{"formula": "wurtzite GaN with Li on 8.33% of the cation sites and P on 8.33% of the cation sites", "case": "stress-free, one quasi-random Ga40Li4P4N48 cell, single domain", "xc": "GGA-PBEsol", "remark": "not checked against measurements", "31 component of the piezoelectric stress tensor e [C/m²]": -0.43, "15 component of the piezoelectric stress tensor e [C/m²]": -0.25, "thin-film piezoelectric stress constant e31,f (clamped) [C/m²]": -0.55}
{"formula": "Ca and Ta co-doped wurtzite GaN (33.3% and 16.7% of cation sites, respectively)", "case": "single-domain, fully relaxed Ga₂₄Ca₁₆Ta₈N₄₈ supercell, one special quasi-random structure", "xc": "DFT-LDA", "remark": "not checked against measurements", "31 component of the piezoelectric stress tensor e [C/m²]": -0.41, "15 component of the piezoelectric stress tensor e [C/m²]": -0.37, "thin-film piezoelectric stress constant e31,f (clamped) [C/m²]": -1.74}
{"formula": "wurtzite AlN with Sb on 33.3% of the cation sites", "case": "stress-free, one quasi-random Al32Sb16N48 cell, single domain", "xc": "r²SCAN", "remark": "not checked against measurements; the gap is narrow, which makes responses unsure", "31 component of the piezoelectric stress tensor e [C/m²]": 0.19, "15 component of the piezoelectric stress tensor e [C/m²]": -0.04, "thin-film piezoelectric stress constant e31,f (clamped) [C/m²]": -0.02}
{"formula": "polar orthorhombic ZrO₂ (space group 29) with cation-site Sr at 6.25% and compensating O vacancies on 3.12% of the O sublattice", "case": "(001) film, -2% biaxial strain, Zr₃₀Sr₂O₆₂ SQS cell, single domain, axis 1 = long axis, axis 3 ∥ P (fluorite reference)", "xc": "r²SCAN+rVV10", "remark": "not checked against measurements", "31 component of the piezoelectric stress tensor e [C/m²]": -0.63, "32 component of the piezoelectric stress tensor e [C/m²]": -2.34, "15 component of the piezoelectric stress tensor e [C/m²]": -0.06, "24 component of the piezoelectric stress tensor e [C/m²]": 0.64}
{"formula": "polar orthorhombic Hf₀.₅Zr₀.₅O₂ (space group 29) with cation-site Sc at 12.5% and compensating O vacancies on 3.12% of the O sublattice", "case": "mechanically free, single Hf₁₄Zr₁₄Sc₄O₆₂ SQS, monodomain, long axis as 1, polarization as 3, sign of P taken from the fluorite reference", "xc": "GGA-PBEsol", "remark": "not checked against measurements", "31 component of the piezoelectric stress tensor e [C/m²]": 0.85, "32 component of the piezoelectric stress tensor e [C/m²]": -1.30, "15 component of the piezoelectric stress tensor e [C/m²]": 0.08, "24 component of the piezoelectric stress tensor e [C/m²]": 0.85}
{"formula": "GaN (wurtzite), B content 12.5% of cation sites", "case": "single-domain, fully relaxed Ga₄₂B₆N₄₈ supercell, one special quasi-random structure", "xc": "r²SCAN+rVV10", "remark": "not checked against measurements", "31 component of the piezoelectric stress tensor e [C/m²]": -0.30, "15 component of the piezoelectric stress tensor e [C/m²]": -0.20, "thin-film piezoelectric stress constant e31,f (clamped) [C/m²]": -0.38}
{"formula": "AlN (wurtzite), La content 33.3% of cation sites", "case": "(0001) film, -3% biaxial strain, one Al₃₂La₁₆N₄₈ SQS, single-domain", "xc": "DFT-LDA", "remark": "not checked against measurements", "31 component of the piezoelectric stress tensor e [C/m²]": -1.04, "15 component of the piezoelectric stress tensor e [C/m²]": -0.95, "thin-film piezoelectric stress constant e31,f (clamped) [C/m²]": -1.33}
{"formula": "Hf-substituted wurtzite Al₀.₇₅Sc₀.₂₅N (cation-site fraction 6.25%) with compensating cation vacancies (cation-site fraction 2.08%)", "case": "(0001) film, +2% biaxial strain, one Al₃₂Sc₁₂Hf₃N₄₈ SQS, single-domain", "xc": "GGA-PBEsol", "remark": "not checked against measurements", "31 component of the piezoelectric stress tensor e [C/m²]": -0.72, "15 component of the piezoelectric stress tensor e [C/m²]": -0.10, "thin-film piezoelectric stress constant e31,f (clamped) [C/m²]": -4.96}